Calculated properties

DFT (r2SCAN) predicts that CsCl-type CaPd (Pm3̄m) has a DOS within ~0.4 eV of E_F of 0.341 states/eV per atom.
DFT (r2SCAN) predicts that Ti₃Fe₂In (P4/mmm) has a DOS within ~0.4 eV of E_F of 0.591 states/eV per atom and an ω_max(Γ) of the simulation cell of 346.3 cm⁻¹.
SCAN+rVV10 gives Sc2ZnIn (P4/mmm) a DOS within ~0.4 eV of E_F of 0.622 states/eV per atom.
SOGGA predicts that V2CN (Amm2) has a DOS within ~0.4 eV of E_F of 0.446 states/eV per atom.
hybrid DFT (HSE06) predicts that YLuCo₂C₂ (Fmmm) has a DOS within ~0.4 eV of E_F of 0.312 states/eV per atom, a DOS spin polarization near E_F of -31.58 % and a largest atomic spin magnetic moment of 2.016 Bohr magnetons.
DFT (r2SCAN) predicts that Cu₂GeSe₃ (P31m) has a DOS within ~0.4 eV of E_F of 0.439 states/eV per atom.
HISS predicts that SrCaY₂Au₄Zn₄ (C2/m) (remark: doubtful: the average over energy may be far from the value at the Fermi level itself, and can even change the other way) has a DOS within ~0.4 eV of E_F of 0.500 states/eV per atom.
DFT (r2SCAN) predicts that Ca₂NiPtGa (Cm) has a DOS within ~0.4 eV of E_F of 0.480 states/eV per atom, an ω_max(Γ) of the simulation cell of 234.9 cm⁻¹ and a formation energy referenced to the Immm phases of Ca₂Ni₂Ga and Ca₂Pt₂Ga of -17.70 meV per atom.